First-principles data

Calculations on a Si dangling bond (backed by three O) near the interface of SiO2 on Si(001) (3.1 Å into the amorphous SiO2 from interface 1, total charge 0, reaction: Si• + HF → Si-F + H) with LC-ωPBE (remark: one path at one site in one model; the products have a lower arrangement; not checked against measurements) yield an energy change from the isolated neutral dangling bond and gaseous HF to the final state of -1.11 eV.